{"formula": "Sr2YRuO6", "sg": "C2/m", "xc": "r2SCAN meta-GGA", "calculated band-gap energy [eV]": 0.9}